amorphous indium-gallium oxide (1:5 In:Ga), 12 O atoms (those within 4 Å of the defect) at interstitial H (charge -1; as H on metal; nearest metals Ga at 1.7 Å, In at 2.0 Å, Ga at 3.1 Å, Ga at 3.2 Å and Ga at 3.2 Å) by DFT (r2SCAN) (remark: not checked against measurements; a learned potential made the glass; usually not the lowest form at this charge; includes a lasting rearrangement of the glass; without the cell's charged background, about 0.2 eV higher per unit of positive charge) -> average defect-induced change in the initial-state O 1s binding energy of the same atoms -0.12 eV
amorphous multicomponent oxide with In, Ga and Zn cations in a mole ratio of 2:1:2, 12 O atoms (those within 4 Å of the defect) at an O vacancy (charge 0; the missing O was bonded to 2 In and 2 Zn; nearest metals In at 2.0 Å, In at 2.2 Å, Zn at 2.6 Å, Zn at 3.1 Å and In at 3.7 Å) by DFT (r2SCAN) (remark: not checked against measurements; a learned potential made the glass; it may ionize in a larger cell) -> average defect-induced change in the initial-state O 1s binding energy of the same atoms -0.01 eV